First-principles data

Crystal  Case  Method  Remark  Result
a-InGaZnO4 at a low density of 4.75 g/cm³  O atom (bonded to 2 In, 1 Ga and 1 Zn at 2.00 to 2.17 Å), non-defective cell, melt-quench realization 5  LAK on r²SCAN geometries  such values missed their lab check; a learned potential made the glass  C_Q (e²qQ/h) of ¹⁷O 1.71 MHz
Si–O bond cleavage in SiF3-OSi(CH3)3 (silylated oxide or low-k film cluster model) by OH⁻ in aqueous solution  3 additional explicit water molecules, 1 M etchant, associative mechanism  ωB97M-V/C-PCM//B3LYP-D4  this method missed its lab check  ΔG of the product complex vs. separated reactants (25 °C) -57.9 kJ/mol
gaseous BaI  name: barium monoiodide  r²SCAN-D4//ωB97X-D3(BJ)  not checked against measurements; the ion may have a lower form; the neutral has a lower form  adiabatic ionisation energy 4.96 eV
gaseous IrMe  name: methyliridium  binary-encounter-Bethe (BEB) theory on Hartree-Fock orbitals with an ωB97M-V threshold  not checked against measurements; Hartree-Fock's electronic state may differ from DFT's  total electron ionization (EI) cross-section maximum 9.48 Å²; electron energy at the ionization cross section maximum 69 eV
process CH2FCH2(g) + e⁻ → C2H3F(g) + H⁺(g) + 2e⁻  parent molecule: 2-fluoroethyl radical  r²SCAN-D4//ωB97X-D3(BJ)  not checked against measurements  E_th (thermochemical, 0 K) 15.15 eV
slab model of the monoclinic Hf0.5Zr0.5O2 (001) surface (P21/c, free-standing, 3 cation layers)  alternating Hf and Zr planes, bare surfaces  one-shot HSE06 on r²SCAN+rVV10 orbitals and geometries  not checked against measurements; it may have no barrier to the lower form; only metastable; the k-mesh can miss a band edge  ionization potential (IP) at the face with the higher vacuum level 8.14 eV; depth of the valence band maximum below the lower of the two surface vacuum levels 7.85 eV; depth of the conduction band minimum below the higher of the two surface vacuum levels 2.93 eV; depth of the conduction band minimum below the lower of the two surface vacuum levels 2.65 eV; calculated band gap (counting any surface states) 5.21 eV
elementary step CH3CH(CH3)N* + * → CH3C(CH3)N* + H* on CoSi2(111) with Si termination  -  harmonic transition-state theory on RPBE//rev-vdW-DF2  -  log10 of the forward rate coefficient in s⁻¹ at 200 °C 7.8; log10 of the forward rate coefficient in s⁻¹ at 300 °C 8.7; log10 of the forward rate coefficient in s⁻¹ at 400 °C 9.3; log₁₀(k_−1/s⁻¹), reverse step, per site with θ = 1 for each reacting adsorbate, T = 300 °C 1.7
Mn substituting for Cu at the (211) twin boundary in θ-CuAl2  boundary loaded with 1.36 solute atoms per nm²  PBEsol  may include another fault beside the boundary; the functionals differ on the solute's moment  m_Mn, magnetic moment of the Mn solute 1.56 μB